DFT results

## bare β-Mo2N(001) versus amorphous HfO2 with 6.7 OH per nm², initial uptake of tetrakis(dimethylamido)hafnium with no inhibitor, 10 Pa precursor partial pressure
transition-state theory on rev-vdW-DF2//r2SCAN+rVV10 (no better than guessing on published processes) results
remark: this method missed its lab check on sticking probabilities; first steps on ideal surfaces, not a film's selectivity; one patch of a glass that a learned potential made; the slab has a lower form; this approach missed its lab check on selectivity; uptake on Mo2N(001) may be too high
log10 of the uptake rate on Mo2N(001) over that on HfO2 (150 °C): 0.0
log10 of the uptake rate on Mo2N(001) over that on HfO2 (250 °C): 0.0
log10 of the uptake rate on Mo2N(001) over that on HfO2 (350 °C): 0.2